Calculated properties

Formula  Symmetry  Case  Theory  Remark  Result
HNEt2 adsorbed on Si(100)-(2×1), with one OH and one H on each dimer, and every OH on the same side of the row  -  coverage 0.85 per nm², intact  r²SCAN+rVV10  -  energy cost of deforming the surface to its adsorbed geometry 0.20 eV; ΔE_def of the adsorbate 0.02 eV; interaction term of the adsorption energy, with adsorbate and surface in their deformed geometries -1.14 eV; nonlocal dispersion contribution to the adsorption energy -0.29 eV
Ru(0001), with a quarter layer of O in hcp hollows (2×2)  -  Xe atom (bonded to Ru of the surface) of reacted XeF2 (split into Xe (on Ru) and 2 × F (on Ru)), coverage 0.99 per nm²  r²SCAN ΔSCF on r²SCAN+rVV10 geometries  not checked against measurements; other products may be lower  shift in Xe 3d5/2 core ionisation energy (binding energy plus adsorbate-free surface work function) relative to xenon attached to 2 F in XeF₂ gas -4.45 eV; initial-state (IS) shift of the Xe 3d5/2 core-electron binding energy from that of Xe attached to 2 F in gaseous XeF₂, corrected by adding the adsorbate-free surface's work function -2.02 eV; final-state (FS) term of the Xe 3d5/2 CLS (ref. Xe bound to 2 F in XeF₂ gas, adsorbate-free surface WF added) -2.43 eV
aqueous-phase reaction of H₃PO₄ with Si(SiH₃)(OH)₂-SiH₃ (Si cluster model) that breaks the Si-Si bond  -  3 extra explicit H2O, [etchant] = 1 M, direct route, no adduct  B3LYP-D4/C-PCM  this method missed its lab check  ΔG(lower → upper point) at T = 25 °C using the barrier-determining pair from ωB97M-V 95.8 kJ/mol
third transition state in the aqueous cleavage of the Si-O bond of Si(OSiH3)2Cl-OSiH3 (a cluster model of SiO2) by water  -  3 further explicit waters, in pure water, associative path; at this point: H transfer  ωB97M-V/SMD//B3LYP-D4  -  Si-O Wiberg bond order (bond to the leaving group) 0.43; IAO partial charge of the central Si 1.77 e; leaving O atom charge (IAO) -0.90 e
F⁻ attack on a Hf(OH)₃-OHf(OH)₃ cluster representing HfO₂ with Hf–O bond rupture in aqueous medium  -  no further explicit waters, etchant at 1 mol/L, a path on which the metal first binds the new group  r²SCAN-D4/SMD//B3LYP-D4  this method missed its lab check; includes the metal's uptake of water; the metal may hold too few waters; with so few waters the separated reactants lie too high, so the etchant seems too reactive; forms with a further bridge, which can be much lower, were left out  Gibbs free energy of the product complex relative to the separated reactants at 25 °C -19.5 kJ/mol
Zr(NEtMe)4 adsorbed on bare cubic TaN(100), distorted  -  not dissociated, surface concentration 0.65E14 cm-2  r²SCAN+rVV10  this method missed its lab check; the thin slab distorts; the surface is metastable, as it has a lower form  ΔE_ads (negative means binding) -3.91 eV
α-cristobalite SiO₂(101) slab with single (Q3) silanols at a coverage of 4.9 nm⁻²  -  surface O atom (bonded to Si, and to Si of the adsorbate; level with the adsorbate-free surface's top heavy atom) beside the adsorbed product of the step O-SiMe2(NMe2)* + O3 → O-SiMe2(NMeCH2-OOOH)* (earlier: SiMe2(NMe2)2 binds at O-H and loses NMe2 as HNMe2), surface coverage 0.61 nm⁻²  HSE06 ΔSCF on r²SCAN+rVV10 geometries  its lab check passed, but had no case like this; the product may have lower forms  oxygen 1s ionisation energy referred to the adsorbate-free surface's vacuum level after calibration against a single measured line 537.76 eV; O 1s CLS relative to the substrate component -0.20 eV
an extra Li atom in densified amorphous SiO2  -  charge +1, mean over cells  DD-PBE0 on r²SCAN geometries  not checked against measurements; the glass is a bond-switching model  migration barrier over 10 Å from the lowest-energy site 0.80 eV
B-doped InGaZnO₄ (R3m, 25% of Ga sites substituted, 3.1×10²¹ cm⁻³)  -  crystal with Ga and Zn in separate layers, periodic array of neutral dopants, at the undoped r2SCAN lattice, site symmetry 3m, no spin-orbit coupling  LAK on r²SCAN geometries  not checked against measurements; the valence band edge is ill-defined  valence band edge shift due to doping (lowest split component) -0.266 eV; spectral weight in the lowest-energy level arising from valence band edge splitting 20 %; ΔE on doping of the 2nd-lowest split VBM level 0.278 eV; VBM spectral weight (second split component from the bottom) 45 %
gaseous MoFCl5⁻  -  doublet, anion of: pentachlorofluoromolybdenum  ωB97X-D3(BJ)  -  Hirshfeld charge of the molybdenum atom 0.66 e; Hirshfeld charge of the fluorine atom -0.23 e; least positive chlorine partial atomic charge (Hirshfeld) -0.30 e; most positive Cl net atomic charge by Hirshfeld partitioning -0.24 e; net Hirshfeld spin population at the Mo site 0.79; net Hirshfeld spin population at the F site -0.01
gaseous GeCl3(dmae)  -  name: trichloro(2-dimethylaminoethoxy)germane  ωB97X-D3(BJ)  -  E_ZPE 4.153 eV
gaseous Al(OEt)2  -  name: diethoxoaluminium  binary-encounter-Bethe (BEB) theory on Hartree-Fock orbitals with an ωB97M-V threshold  not checked against measurements  total ionisation cross section σ_ion for 50 eV electrons 15.1 Å²; total ionisation cross section σ_ion for 70 eV electrons 16.2 Å²; total ionisation cross section σ_ion for 100 eV electrons 16.0 Å²; total ionisation cross section σ_ion for 200 eV electrons 12.9 Å²; total ionisation cross section σ_ion for 500 eV electrons 7.65 Å²; total ionisation cross section σ_ion for 1000 eV electrons 4.66 Å²
AlN  P6₃mc, hexagonal  wurtzite phase, tensile loading along [21̄1̄0] at a fixed pressure of −2 GPa, remaining stresses relaxed, stress and strain measured from the hydrostatically loaded crystal  DFT (r2SCAN)  -  lowest normal-mode frequency of a small supercell at tensile strain ε = 17.5% (centre-of-mass translations omitted, negative for an unstable mode) 5.05 THz
W(OH)F₄(a) → WF₄(a) + OH(a) on the tungsten (110) surface  -  -  harmonic transition-state theory on r²SCAN+rVV10//rev-vdW-DF2  the same calculation in rev-vdW-DF2 missed its lab check on barriers  200 °C forward rate constant, log10(k/s⁻¹) 10.9; 300 °C forward rate constant, log10(k/s⁻¹) 11.1; 400 °C forward rate constant, log10(k/s⁻¹) 11.2; log10 of the reverse rate constant in s⁻¹ at 300 °C, per site at unit coverages 6.3
W-substitutional Al in freestanding ML 2H-WS₂  -  -  dielectric-dependent range-separated hybrid r²SCAN  such values missed their lab check  E(+1/0) - E_VBM 0.37 eV; E_CBM - E(+1/0) 2.55 eV; Fermi-level position of the +1/0 charge-state transition, with the vacuum level as zero -6.06 eV; E(0/-1) - E_VBM 1.56 eV; E_CBM - E(0/-1) 1.37 eV; Fermi-level position of the 0/-1 charge-state transition, with the vacuum level as zero -4.87 eV
Si₂O≡Si• centre near the interface of SiO₂ on Si₀.₇₅Ge₀.₂₅(001) pseudomorphically strained to Si  -  0.7 Å into the Si0.75Ge0.25 from interface 2, total charge 0, reaction: Si-H → H in one of that atom's back bonds  hybrid DFT (HSE06)  one path at one site in one model; this method missed its lab check  forward activation energy 1.94 eV; reverse barrier 0.03 eV; ΔE = E_final − E_initial 1.91 eV
Si3N4 on Si(001)  -  N atom (bonded to 3 Si at 1.69 to 1.85 Å; 3.3 Å from the defect's centre; 2.0 Å into the amorphous Si3N4 from the interface) at interstitial H (charge -1; 1.1 Å into the amorphous Si3N4 from the interface) in a stack  HSE06 ΔSCF  atoms' shifts narrowly missed their lab check; one small model of the interface  EB − ⟨EB⟩ for N 1s (average taken inside the amorphous Si₃N₄ without the defect) -1.51 eV
polar orthorhombic ZrO₂ containing Ge on 6.25% of the cation sites in a planar arrangement, adjacent cation planes normal to the b axis being filled in turn  -  zero stress, Zr₃₀Ge₂O₆₄ supercell, single domain, axis 1 ∥ long axis, axis 3 ∥ P (fluorite reference)  r²SCAN+rVV10  -  clamped-ion piezoelectric stress constant e33 0.61 C/m2; internal-strain contribution to the piezoelectric constant e33 -2.87 C/m2; clamped-ion elastic constant C33 439 GPa
clean TiN(100)  -  F atom (bonded to C, and to Ti of the surface; one of 2 alike) of intact adsorbed CF3COOH, surface coverage 0.86 nm⁻²  r²SCAN on r²SCAN+rVV10 geometries  at best metastable, as a reacted form is lower  F Bader charge (ground state) -0.68 e; final-state Bader charge of F, including the core-hole charge 0.00 e; increase in the adsorbate's Bader electron population with the core hole (an overestimate of the charge transfer) 0.47
the fcc Al(111) / CsCl-type IrAl(110) junction  -  listed from the bottom up, matched at 13:7 surface cells, strained by up to 1.1%, close-packed rows parallel  DFT-PBEsol  the same calculation in r2SCAN missed its lab check; an idealized interface  work of adhesion between the lower Al and the upper IrAl 2.97 J/m^2
the reaction SiH2Cl2* → SiH2Cl* + Cl* on Mo(110)  -  -  harmonic transition-state theory on rev-vdW-DF2  this method missed its lab check on barriers; it probably has a faster way to split  200 °C forward rate constant, log10(k/s⁻¹) 12.6; 300 °C forward rate constant, log10(k/s⁻¹) 12.6; 400 °C forward rate constant, log10(k/s⁻¹) 12.6; log10 of the reverse rate constant in s⁻¹ at 300 °C, per site at unit coverages 3.8; base-10 logarithm of the reactive sticking coefficient at 300 °C 0.0
ZnInGaO₄  R3m, rhombohedral  zinc-site tungsten (W_Zn)  DD-RSH-CAM  spin-orbit coupling matters here, and is left out; less sure for a partly filled d or f shell; the host's gap may be too wide  E(+4/+3) - E_VBM 3.10 eV; E_CBM - E(+4/+3) 1.37 eV; E(+3/+2) - E_VBM 3.48 eV; E_CBM - E(+3/+2) 0.99 eV
the reaction Al(CH3)Cl2* → AlCl2* + CH3* on Al/Sc-terminated Al3Sc(111)  -  -  rev-vdW-DF2  -  length of the breaking Al-C bond in the transition state 2.42 angstrom; magnitude of the TS imaginary frequency with the slab atoms held fixed 156 cm-1; transition-state net Bader charge of the adsorbate -1.24 e; ZPE correction to Ea,fwd -0.03 eV
gaseous WF4  -  name: tungsten tetrafluoride  ωB97M-V//ωB97X-D3(BJ)  -  ΔE_elec(triplet − singlet) 0.58 eV